Simulation summary

paratellurite (tellurium dioxide), Cu_i defect by r2SCAN with HSE06 band edges → (+3/+2) thermodynamic transition level above the valence band edge 0.23 eV, (+3/+2) thermodynamic transition level below the conduction band edge 3.93 eV, (+2/+1) thermodynamic transition level above the valence band edge 1.48 eV, (+2/+1) thermodynamic transition level below the conduction band edge 2.68 eV, (+1/−1) thermodynamic transition level above the valence band edge 2.88 eV, (+1/−1) thermodynamic transition level below the conduction band edge 1.28 eV
mercury zinc telluride (Hg2ZnTe3) in Cc, Hg_Zn defect, at the chemical potential limit most favorable to the defect by r2SCAN+rVV10 with HSE06 band edges → formation energy (charge 0, Fermi level at VBM) 0.04 eV
α-zinc thioaluminate, S_Zn defect by DD-RSH-CAM → (−1/−2) thermodynamic transition level above the valence band edge 2.75 eV, (−1/−2) thermodynamic transition level below the conduction band edge 1.11 eV
(0 0 1) ClPrTe surface in P4/nmm, Te-terminated, with Pr beneath, from the bulk band edges by r2SCAN+rVV10 (remark: 4f levels left out) → valence band maximum below the vacuum level 5.85 eV
Sr-Mg-Pt compound SrMg2Pt in Cmcm, neutral V_Mg defect, Mg-rich conditions by r²SCAN → formation energy of the unrelaxed defect 1.53 eV, total magnetic moment change ΔM 0.0 Bohr magnetons
GeO4Ti in P21/c, H_i defect by r2SCAN with HSE06 band edges (remark: further charges may be stable) → PL FWHM (300 K, hole capture, initial charge 0) 0.58 eV
chalcopyrite AgInSe2 in I-42d, Ag migration by the interstitial mechanism, charge: 1, path: the easiest by HSE06 on a learned potential's paths → diffusion barrier 0.11 eV
beta-gallium oxide in C2/m, Li_Ga–Be_Ga center by HSE (remark: the host may rearrange around Be_Ga–Li_Ga(+2)) → association energy (energy released on pairing) for Be_Ga[+1] + Li_Ga[+1] ⇌ (Be_Ga-Li_Ga)[+2] 0.58 eV
Hg2P2O7·2H2O in P-1, C_O defect, 2i site at (0.16, 0.76, 0.02) by r2SCAN with HSE06 band edges → number of singly occupied orbitals in the +2 charge state 0.00, number of singly occupied orbitals in the +1 charge state 1, number of singly occupied orbitals in the 0 charge state 0.00, number of singly occupied orbitals in the -2 charge state 0.00
m-hafnium oxide, Ti_Hf–Mg_Hf center by HSE (remark: Mg_Hf–Ti_Hf(-4) may not be converged; shallow levels aren't counted) → most negative thermodynamically stable charge state -4 e
beta-dicalcium silicate, H_i defect, at the chemical potential limit most favorable to the defect by r2SCAN with HSE06 band edges → defect formation energy with E_F halfway between the VBM and CBM 1.44 eV
(11-23) huntite-type B4O12Sc3Y surface, terminated by half a plane of O, with half a plane of Sc, B, 2 O, 2 O (out of 3 O), half a plane of B, Sc, 2 O, 2 O and B beneath, from the bulk band edges by HSE → CBM depth below vacuum 1.31 eV